Simulation summary

1. Mg atom inserted into amorphous MgSiO3, q = +2 e, Fermi level in mid-gap, arithmetic mean over the global-minimum sites of the cells: DD-PBE0 on r2SCAN geometries (remark: not checked against measurements; a learned potential made the glass; the glass settled further in some cells) dissolution energy with respect to a free Mg atom -4.72 eV
2. Ru atom inserted into amorphous HfSiO4, q = +3 e, Fermi level in mid-gap, arithmetic mean over the global-minimum sites of the cells: r²SCAN (remark: not checked against measurements; a learned potential made the glass) solution energy relative to bulk Ru 4.17 eV, dissolution energy with respect to a free Ru atom -2.10 eV